Q: What does PET-OMat-S (machine-learned potential) give for Nb$_{5}$Mn$_{4}$Ru in P4/mmm, tetragonal?
A: The ΔH$_{f}$ is -0.15 eV/atom.